formula & functional & remark & thermochemical threshold energy at 0 K [eV] \\
\hline
gas-phase ion-pair formation e⁻ + AlHEt2 → AlHEt⁺ + C2H5⁻ + e⁻ & CCSD(T)//ωB97X-D3(BJ) & not checked against measurements & 10.01 \\
gas-phase ion-pair formation e⁻ + InCl2(SMe) → InCl(SMe)⁺ + Cl⁻ + e⁻ & PBE0-D3(BJ)//ωB97X-D3(BJ) & not checked against measurements & 7.57 \\
the gas-phase dissociative electron attachment e⁻ + BCl2(OiPr) → BCl2 + OiPr⁻ & B2GP-PLYP-D3(BJ)//ωB97X-D3(BJ) & not checked against measurements & 4.13 \\
gas-phase dissociative electron attachment e⁻ + RhCp2 → RhCp⁻ + Cp & B2GP-PLYP-D3(BJ)//ωB97X-D3(BJ) & not checked against measurements & 3.51 \\